Simulation summary

formula	symmetry	system	functional	result
WNi	P4/mmm	on the lattice of WIr	DFT (r2SCAN)	density of states within about 0.2 eV of the Fermi level 0.885 states/eV per atom; mean Fermi velocity 3.804 10⁵ m/s; spin polarisation near the Fermi level 19.01 %; largest spin moment on one atom 0.569 μB
Y2IrSi	Amm2	+2% uniaxial strain along [001], other dimensions held	DFT (r2SCAN)	density of states within about 0.2 eV of the Fermi level 0.641 states/eV per atom; mean Fermi velocity 3.245 10⁵ m/s; energy relative to the unstrained cell 3.476 meV/atom; uniaxial stress, positive in tension 2.484 GPa